{"compound": "Heusler MnRh2Al", "system": "(110)-oriented surface, film 4.2 angstroms in thickness", "method": "hybrid DFT (HSE06)", "remark": "doubtful", "spin polarization near EF [%]": -34.61}
{"compound": "FeZn2", "space_group": "I4/mmm", "system": "(110)-oriented surface, film 9.1 angstroms in thickness", "method": "DFT (r2SCAN)", "remark": "doubtful", "spin polarization near EF [%]": -43.87}
{"compound": "CoCu2Al4", "space_group": "R-3m", "system": "(11-20)-oriented surface, film 5.5 angstroms in thickness", "method": "DFT (r2SCAN)", "remark": "doubtful", "spin polarization near EF [%]": -2.83}
{"compound": "Gd3CI3", "space_group": "P21/m", "system": "zirconium dopant on a gadolinium site (3-fold site), 1 in every 12 substituted", "method": "DFT (r2SCAN)", "spin polarization near EF [%]": -11.84, "total spin moment ms of the cell [μ_B]": 79.25, "highest spin moment of any atom [μ_B]": 6.887}
{"compound": "Co2PtNi3", "space_group": "R-3m", "method": "hybrid DFT (HSE06)", "remark": "doubtful: the cells may be in different spin or electronic states, so their differences needn't come from the stated change", "spin polarization near EF [%]": -50.05, "highest spin moment of any atom [μ_B]": 2.199}
{"compound": "V2Ir3Pt3", "space_group": "P-6m2", "system": "iron dopant on a vanadium site (site 2 of 2), 1 in every 6 substituted", "method": "MS1", "spin polarization near EF [%]": 17.77, "total spin moment ms of the cell [μ_B]": 6.244, "highest spin moment of any atom [μ_B]": 3.409}
{"compound": "triiron aluminide", "space_group": "I4/mmm", "system": "(100)-oriented surface, film 6.0 angstroms in thickness", "method": "DFT (PBEsol)", "remark": "doubtful", "spin polarization near EF [%]": -44.12}
{"compound": "MnAu12Ag3", "space_group": "P4/mmm", "system": "neutral gold monovacancy (site 2 of 5), 32-atom supercell", "method": "DFT (r2SCAN)", "spin polarization near EF [%]": -6.78, "total spin moment ms of the cell [μ_B]": 9.292, "highest spin moment of any atom [μ_B]": 4.476}
{"compound": "HfCoNiGa", "space_group": "F-43m", "system": "(110)-oriented surface, film 8.5 angstroms in thickness", "method": "DFT (r2SCAN)", "remark": "doubtful", "spin polarization near EF [%]": 8.22}
{"compound": "Nb3VO8", "space_group": "Pm", "method": "DFT (r2SCAN)", "spin polarization near EF [%]": 32.61, "highest spin moment of any atom [μ_B]": 1.900}
{"compound": "Pd3Ni2", "space_group": "C2/c", "system": "(110)-oriented surface, film 8.2 angstroms in thickness", "method": "DFT (r2SCAN)", "spin polarization near EF [%]": -65.43, "highest spin moment of any atom [μ_B]": 1.209}
{"compound": "Co4ZnGa3", "space_group": "R-3m", "system": "(11-20)-oriented surface, film 4.0 angstroms in thickness", "method": "DFT (r2SCAN)", "spin polarization near EF [%]": -29.54, "highest spin moment of any atom [μ_B]": 1.776}
{"compound": "ZrNiInSe3", "space_group": "Cmcm", "system": "cobalt dopant on a nickel site, 1 in every 6 substituted", "method": "DFT (r2SCAN)", "remark": "doubtful", "spin polarization near EF [%]": 3.27, "total spin moment ms of the cell [μ_B]": 3.085, "highest spin moment of any atom [μ_B]": 2.123}
{"compound": "pentavanadium octasulfide", "space_group": "C2/m", "system": "manganese dopant on a vanadium site (site 3 of 3), 1 in every 10 substituted", "method": "hybrid DFT (HSE06)", "spin polarization near EF [%]": 99.39, "total spin moment ms of the cell [μ_B]": 20, "highest spin moment of any atom [μ_B]": 3.624}
{"compound": "Mn2Fe3Ni5", "space_group": "P2/m", "system": "neutral Mn vacancy, 30-atom cell", "method": "DFT (PBEsol)", "remark": "doubtful", "spin polarization near EF [%]": -9.01, "total spin moment ms of the cell [μ_B]": 32.92, "highest spin moment of any atom [μ_B]": 2.946}
{"compound": "Cu3Au-type MnPd3", "system": "(111)-oriented surface, film 11.1 angstroms in thickness", "method": "DFT (PBEsol)", "spin polarization near EF [%]": -14.79, "highest spin moment of any atom [μ_B]": 4.096}
{"compound": "AuCu3", "space_group": "P63/mmc", "system": "cobalt dopant on a copper site, 1 in every 18 substituted", "method": "hybrid DFT (HSE06)", "spin polarization near EF [%]": -0.67, "highest spin moment of any atom [μ_B]": 2.059}
{"compound": "Nb2Co3Cu", "space_group": "R-3m", "system": "neutral cobalt on the niobium site, 24-atom supercell", "method": "r2SCAN+rVV10", "spin polarization near EF [%]": -3.91, "highest spin moment of any atom [μ_B]": 1.759}
{"compound": "VSb3Se8", "space_group": "R-3m", "system": "freestanding sheet, 1-layer-thick film", "method": "DFT (r2SCAN)", "remark": "doubtful", "spin polarization near EF [%]": -3.34}
{"compound": "infinite-layer CaCuO2", "system": "nickel dopant on a copper site, 1 in every 8 substituted", "method": "DFT (r2SCAN)", "remark": "doubtful", "spin polarization near EF [%]": -19.49, "total spin moment ms of the cell [μ_B]": 0.976, "highest spin moment of any atom [μ_B]": 0.512}
{"compound": "alpha-copper(II) orthovanadate", "space_group": "P-1", "system": "cobalt dopant on a vanadium site, 1 in every 4 substituted", "method": "DFT (r2SCAN)", "remark": "doubtful: the cells may be in different spin or electronic states, so their differences needn't come from the stated change", "spin polarization near EF [%]": 19.72, "total spin moment ms of the cell [μ_B]": 7.888}
{"compound": "MgFe6P4", "space_group": "P-6m2", "system": "oxygen dopant on a phosphorus site (6-fold site), 1 in every 12 substituted", "method": "TM", "remark": "doubtful: the result may owe much to the strain of another method's geometry", "spin polarization near EF [%]": -35.95}
{"compound": "TiTaMnIr", "space_group": "F-43m", "system": "(110) surface, 8.7 Å film", "method": "DFT (PBEsol)", "remark": "doubtful", "spin polarization near EF [%]": -9.26, "highest spin moment of any atom [μ_B]": 0.234}
{"compound": "Ti2FeRh5B2", "space_group": "P4/mbm", "system": "neutral Ti vacancy, 40-atom cell", "method": "DFT (PBEsol)", "remark": "doubtful", "spin polarization near EF [%]": -23.97, "total spin moment ms of the cell [μ_B]": 16.1}
{"compound": "L21 FeCo2Ge", "system": "zinc dopant on a cobalt site, 1 in every 16 substituted", "method": "rev-vdW-DF2", "remark": "doubtful", "spin polarization near EF [%]": -65.82}
{"compound": "AuCr4GaS8", "space_group": "F-43m", "system": "cobalt dopant on a gold site, 1 in every 4 substituted", "method": "DFT (r2SCAN)", "remark": "not the ground state; doubtful", "spin polarization near EF [%]": -27.07}
{"compound": "Hf2Ti3VN6", "space_group": "Pm", "method": "DFT (r2SCAN)", "spin polarization near EF [%]": 8.96, "highest spin moment of any atom [μ_B]": 1.792}
{"compound": "DyCuSn", "space_group": "P63mc", "method": "DFT (PBEsol)", "spin polarization near EF [%]": -90.40, "highest spin moment of any atom [μ_B]": 4.729}
{"compound": "Sc3FeC3", "space_group": "Cmcm", "system": "neutral iron monovacancy, 28-atom supercell", "method": "DFT (PBEsol)", "remark": "doubtful: the cells may be in different spin or electronic states, so their differences needn't come from the stated change", "spin polarization near EF [%]": 4.68, "total spin moment ms of the cell [μ_B]": 2.342, "highest spin moment of any atom [μ_B]": 0.740}
{"compound": "Ti6Bi2N", "system": "(0001) film, about 14 Å thick (on the ordered crystal's own axes), with As for the outermost Bi", "method": "BEEF-vdW", "spin polarization near EF [%]": -1.12, "highest spin moment of any atom [μ_B]": 0.785}
{"compound": "FePt3Ni4", "space_group": "Immm", "system": "(010)-oriented surface, film 5.6 angstroms in thickness", "method": "DFT-LDA", "remark": "doubtful", "spin polarization near EF [%]": -44.44}
{"compound": "Zr2Co2Au", "space_group": "P4/mbm", "system": "neutral cobalt on the zirconium site, 30-atom supercell", "method": "hybrid DFT (HSE06)", "spin polarization near EF [%]": 18.81, "highest spin moment of any atom [μ_B]": 2.266}